At the r2SCAN+rVV10 level, the reaction [C2H3O2]* + Hf(MeCp)2Me(OMe) → Me* + [C2H3O2]Hf(MeCp)2(OMe)* (Hf(MeCp)2Me(OMe) = methoxo(methyl)bis(methylcyclopentadienyl)hafnium) at a full inhibitor layer of acetic acid (bound by AcOH → C2H3O2* + ½ H2; 7.6 per nm²), less one molecule per cell, on bare ruthenium(0001) (1.57 nm² cell) (remark: not checked against measurements; a higher saddle may lie on the way; an unconfirmed saddle) shows a transition-state energy (relative to the separated reactants) of 1.64 eV and an activation barrier (from the adsorbed state) of 2.26 eV.
According to LAK on r2SCAN geometries, InGaZnO$_4$ (R3m) doped with germanium to 7.7×10²⁰ atoms/cm³ (6.25% of the zinc sites) (crystal with Ga and Zn in separate layers, periodic array of neutral dopants, at the undoped r2SCAN lattice, no spin-orbit coupling) (remark: the same calculation in HSE06 missed its lab check) has a rise of the absorption edge (undoped host with as many electrons in rigid bands) of 1.409 eV, an optical effective mass (undoped host with as many electrons in rigid bands) of 0.497 m_e and a unscreened plasma energy (undoped host with as many electrons in rigid bands) of 2.06 eV.
At the r2SCAN-D4//ωB97X-D3(BJ) level, the gas-phase dissociation InH(OMe) → InH + OCH3 (remark: not checked against measurements) shows a bond dissociation energy at 0 K of 1.87 eV.
At the GGA-PBEsol level, silicon (space group Fd$\bar{3}$m, cubic) (under a constant hydrostatic pressure of 8 GPa, in tension along [100], other stresses relaxed, stress and strain counted from the hydrostatic state) shows a true tensile stress (at 15% tensile strain) of 21.5 GPa, a true tensile stress (at 17.5% tensile strain) of 24.8 GPa and a true tensile stress (at 20% tensile strain) of 26.9 GPa.
At the r²SCAN level, a-InGaZnO (In:Ga:Zn = 5:1:6) with one O atom replaced by F (charge -1, as a fluoride ion, with two electrons trapped near it, with F bonded to Zn at 2.03 Å, Zn at 2.17 Å, In at 2.25 Å) (remark: a learned potential made the glass; in a larger cell the conduction band may take its electrons) shows a highest harmonic wavenumber of the defect's atoms, with the host held of 382 cm-1 and a Bader charge of that F of -0.82 e.
According to B2GP-PLYP-D3(BJ)//ωB97X-D3(BJ), the gas-phase EI fragmentation BrNO + e⁻ → [NBr]⁺ + O + 2e⁻ (remark: not checked against measurements; spin-contaminated) has a thermochemical threshold energy at 0 K of 16.00 eV.
According to RPBE//r2SCAN+rVV10, a neutral As atom on Ge's site in Cl/Ge(001)-(2×1) (1.28 nm² cell) (remark: r2SCAN+rVV10 missed its lab check) has a segregation energy from the ninth atomic layer to the top atomic layer (negative if favourable) of 0.25 eV, a segregation energy from the ninth atomic layer to the second atomic layer (negative if favourable) of -0.27 eV, a segregation energy from the ninth atomic layer to the third atomic layer (between the dimer rows) (negative if favourable) of -0.02 eV, a segregation energy from the ninth atomic layer to the third atomic layer (under a dimer row) (negative if favourable) of -0.20 eV, a segregation energy from the ninth atomic layer to the fourth atomic layer (between the dimer rows) (negative if favourable) of -0.12 eV and a segregation energy from the ninth atomic layer to the fourth atomic layer (under a dimer row) (negative if favourable) of -0.14 eV.
According to HSE06 on r2SCAN+rVV10 geometries, the 8-formula-unit anatase TiO$_2$ cell containing 1 Sr_Ti and 1 oxygen vacancy (V_O) (lowest arrangement found, stress-free) (remark: the same calculation in r2SCAN+rVV10 missed its lab check; the anatase cell is probably only metastable; the anatase cell is partly reconstructed; these methods wrongly put other TiO2 phases below rutile) has an energy relative to the rutile phase of -92.7 meV per formula unit.
At the HSE level, a Si dangling bond (backed by two Ge and one O) near the interface of HfO2/SiO2 on Si0.75Ge0.25(001) strained to Si (0.4 Å into the Si0.75Ge0.25 from interface 4, the lower (001) face of Si0.75Ge0.25 against SiO2) (remark: one site in one model) shows a net spin moment (charge state -1) of 0.00 μB, a length of the Si atom's shortest bond, to O (charge state -1) of 1.689 Å and an intrinsic atomic orbital (IAO) charge of the Si atom (charge state -1) of 0.27 e.
At the r2SCAN-D4//ωB97X-D3(BJ) level, the gas-phase ion-pair formation e⁻ + RhCp(SMe2) → Rh(SMe2)⁺ + Cp⁻ + e⁻ (remark: not checked against measurements; a ground state's spin is unsure) shows a thermochemical threshold energy at 0 K of 7.78 eV.
At the LAK on r2SCAN geometries level, an In atom (bonded to 6 O; to 5 O without the defect; 3.47 Å from the defect) at interstitial H (charge -1; as H on metal; nearest metals Zn at 1.7 Å, Zn at 1.8 Å, In at 2.2 Å, Zn at 3.3 Å and Zn at 3.3 Å) in In-Zn-O in the amorphous phase (In:Zn at. ratio 1:1) (remark: such values missed their lab check, which had only other elements; a learned potential made the glass; usually not the lowest form at this charge; includes a lasting rearrangement of the glass) shows a quadrupole coupling C_Q of ¹¹⁵In of 213 MHz.
At the ωB97M-V//ωB97X-D3(BJ) level, gaseous SO(OH)2 (name: sulfurous acid) shows a S 3p share of the extra electron's orbital in the fragmented anion of 52 %, a O 2p share of the extra electron's orbital in the fragmented anion of 44 % and a root-mean-square radius of the extra electron's orbital in the fragmented anion of 1.5 Å.
At the ωB97M-V/SMD//B3LYP-D4 level, aqueous Ge(SiH3)2(OH)-GeH3 (before any attack on the bond shown by the dash) shows a Ge-Ge Wiberg bond order (bond to the leaving group) of 0.95, an intrinsic atomic orbital charge on the central Ge of 0.37 e, an intrinsic atomic orbital charge on the leaving Ge of 0.27 e, a HOMO energy of -9.115 eV and a LUMO energy (may be a diffuse state) of 0.834 eV.
According to RPBE + defect scattering theory, Ir incorporated on the Ni sublattice in nickel monoaluminide (space group Pm$\bar{3}$m, cubic) (remark: not checked against measurements) has a residual resistivity in the dilute limit of 3.28 μΩ cm per at.%.
According to HSE06 on r2SCAN geometries, P-doped 3C-SiC (F-43m) with 3.12% of the C sites substituted (1.5×10²¹ cm⁻³) (periodic array of neutral dopants, at the undoped r2SCAN lattice, no spin-orbit coupling) (remark: not checked against measurements) has a band velocity relative to the undoped band's (corrected for the array's band folding, at the Fermi surface) of 1.02, a spectral weight kept by the unfolded band (at the Fermi surface) of 92 %, a share of the band on P (at the Fermi surface) of 3.3 % and a share of the band on the replaced atom before doping (at the Fermi surface) of 0.9 %.
At the optB88-vdW//rev-vdW-DF2 level, the reaction 3 Rh(C2H4)2Cp(g) + 4/3 Si3H8(g) → Rh3Si4(s) + 3 CpH(g) + 6 C2H4(g) + 23/6 H2(g) (remark: this method missed its lab check, putting depositions too far uphill) shows an electronic reaction energy of -4.55 eV, a reaction free energy with each gas at 1 bar (200 °C) of -10.14 eV, a reaction free energy with each gas at 1 bar (300 °C) of -11.23 eV and a reaction free energy with each gas at 1 bar (400 °C) of -12.31 eV.
At the r2SCAN+rVV10 level, the Nb_Ta defect at the (11$\bar{2}$0) 180° domain wall in R3c LiTaO$_3$ (the Y wall, charge 0, defect at (0, 0, 0) of the non-polar parent's rhombohedral cell, one defect per 81 Å² of wall) (remark: not checked against measurements) shows a barrier for the wall to step through the defect (easier direction) of 0.142 eV, a barrier for the wall to step through the defect (harder direction) of 0.142 eV, a highest overall climb for the wall to pass the defect (easier direction) of 0.173 eV, a highest overall climb for the wall to pass the defect (harder direction) of 0.173 eV and a barrier for the same area of wall without the defect of 0.130 eV.
At the PBEsol (partly with r2SCAN force constants) + T-matrix and Boltzmann transport level, O on As's site in zinc-blende GaAs (space group F-43m) (neutral, 1 unpaired electron, O relaxed off the site, 1e20 defects/cm³) (remark: the same calculation in r2SCAN missed its lab check; leaves out scattering by the defect's spin or reorientation; rough, as it relaxed to another structure than r2SCAN's; that move may be an artifact of one k-point) shows a mean phonon-defect scattering rate from the mass change alone (0.5 THz) of 0.0093 ns⁻¹, a mean phonon-defect scattering rate from the mass change alone (1 THz) of 0.16 ns⁻¹, a mean phonon-defect scattering rate from the mass change alone (1.5 THz) of 1.1 ns⁻¹, a mean phonon-defect scattering rate from the mass change alone (2 THz) of 5.6 ns⁻¹, a mean phonon-defect scattering rate from the mass change alone (3 THz) of 23 ns⁻¹ and a mean phonon-defect scattering rate from the mass change alone (4 THz) of 6.6 ns⁻¹.
According to RPBE-D3//r2SCAN+rVV10, acetone adsorbed on fluorinated monoclinic HfO2(-111), with 18.3 F per nm² (coverage 0.76 per nm², intact) (remark: not checked against measurements; the surface is metastable, as it has a lower form; a bond of the surface opens) has an adsorption energy (negative if bound) of -0.96 eV.
According to r2SCAN+rVV10, a surface Rh atom (bonded to 9 Rh, and to Ru of the adsorbate; level with the adsorbate-free surface's top heavy atom) beside the adsorbed product of the step Ru(dmbd)(CO)3 → Ru(dmbd)(CO)2* + CO* (dmbd = 2,3-dimethylbutadiene) on clean (111) surface of rhodium (coverage 1.01 per nm²) (remark: the product may have lower forms) has a shortest bond length Rh-Rh of 2.64 Å, a longest bond length Rh-Rh of 2.75 Å and a bond length Rh-Ru (to the adsorbate) of 2.61 Å.
According to HSE, a Si atom (bonded to 4 O at 1.60 to 1.62 Å; 3.9 Å into the amorphous SiO2 from the interface) in a stack of SiO$_2$/Si(110) interface (remark: one small model of the interface) has an intrinsic-atomic-orbital (IAO) charge of Si (ground state) of 1.85 e.
At the ωB97X-D3(BJ) level, the gas-phase reaction MoOCl4 + cyclo[OSiH2OSiH2] → MoO(OSiH2OSiH2Cl)Cl3 (second reactant: a molecular model of a siloxane ring of two Si; surface modeled: silica) shows a Mo-Cl distance (reacting bond in the first reactant) of 2.27 Å, a Mo-Cl Mayer bond order (reacting bond in the first reactant) of 1.09, a Hirshfeld charge on the Mo in the first reactant of 0.82 e, a Si-O distance (reacting bond in the second reactant) of 1.68 Å, a Si-O Mayer bond order (reacting bond in the second reactant) of 1.06 and a Hirshfeld charge on the Si at the reaction site in the second reactant of 0.5 e.
At the PBE0-D3(BJ)//ωB97X-D3(BJ) level, gas-phase SiHFBrI fragmenting into SiFBrI and atomic hydrogen (remark: not checked against measurements) shows a bond dissociation energy at 0 K of 3.59 eV.
At the r2SCAN+rVV10 level, the reaction Al* + 3 F* + 2 SiH4(g) → Al vacancy + AlH2F(g) + 2 SiH3F(g) at a top Al atom (originally bonded to 5 F) on α-AlF$_3$(01$\bar{1}$2) at the pentacoordinated surface site (1.92 nm² cell) (remark: this method missed its lab check on which materials etch) shows an overall reaction energy per atom removed of 6.85 eV.
At the RPBE//rev-vdW-DF2 level, Zn(acac)* → Zn* + acac* on the Ni(111) surface (acac: acetylacetonate) (remark: this method puts whole depositions too far uphill) shows a reaction energy (each species adsorbed separately) of 1.12 eV.
At the rev-vdW-DF2//r2SCAN+rVV10 level, the etch step *WOF3 + *F → WOF4(g) (the W is an adatom, and takes F from the terrace) on W(110) with 3.5×10¹⁴ F/cm² on its terrace (1.13 nm² cell) (remark: not checked against measurements) shows a reaction energy (to the separated products) of 3.72 eV, a reaction energy (to the adsorbed products, before desorption) of 0.73 eV and a desorption energy of the gaseous product of 2.99 eV.
At the r2SCAN+rVV10 level, GaCl$_3$ on a (2×2)-O overlayer at fcc hollows on Ir(111), θ_O = 1/4 ML (coverage 0.98 per nm², intact) (remark: not checked against measurements; counts from the monomer, though the vapour can be largely dimers; at best metastable, as a reacted form is lower in r2SCAN+rVV10) shows an adsorption energy (negative if bound) of -1.91 eV.
According to r2SCAN+rVV10//rev-vdW-DF2, the dissociation of adsorbed CHCHCHCHCHC into adsorbed CHCHCCHCHC and adsorbed H on the Si-terminated (021) surface of C49-TiSi$_2$ (indexed with a < c < b) (remark: the same calculation in rev-vdW-DF2 missed its lab check; the barrier may be far too high, as the path may not begin at the reactant's lowest pose) has an activation barrier from the adsorbed reactant of 0.85 eV.
At the rev-vdW-DF2//r2SCAN+rVV10 level, the reaction NH2* + H* → NH* + H2(g) (elimination from an adsorbed fragment; the group's H leaves with the other site's H) at two neighbouring top atoms (Ga-NH2 and Ga-H) on otherwise H-covered GaN(0001) (H on three top atoms in four, 1.05 nm² cell) (remark: not checked against measurements; the surface rearranged as it relaxed) shows a reaction energy (to the separated products) of 1.27 eV, a reaction energy (to the adsorbed products, before desorption) of 1.12 eV and a desorption energy of the gaseous product of 0.16 eV.
At the HSE level, one F atom replacing one O atom in amorphous Ga-Zn oxide (Ga:Zn atomic ratio 1:5) (mean over 4 sites with 1 Ga + 3 Zn around the replaced O) (remark: a learned potential made the glass; not checked against measurements) shows a reaction energy of filling the O vacancy (negative if favourable) (from ½F2, charge 0 when empty and +1 when filled, Fermi level at the conduction band minimum) of -3.93 eV and a reaction energy of filling the O vacancy (negative if favourable) (from ½F2, charge +2 when empty and +1 when filled, Fermi level at the conduction band minimum) of -4.97 eV.
According to detailed balance with unit sticking on r2SCAN+rVV10//rev-vdW-DF2, SiHBr$_3$ adspecies on the Si termination of tetragonal WSi$_2$(112) (remark: the same calculation in rev-vdW-DF2 missed its lab check on binding energies) has a log10 of the desorption rate constant in s⁻¹ (200 °C) of 11.8, a log10 of the desorption rate constant in s⁻¹ (300 °C) of 12.6 and a log10 of the desorption rate constant in s⁻¹ (400 °C) of 13.1.
According to ωB97M-V//ωB97X-D3(BJ), the gas-phase dissociative electron attachment e⁻ + HfCp2Br2 → HfCp2Br⁻ + Br (remark: not checked against measurements) has a thermochemical threshold energy at 0 K of 3.45 eV.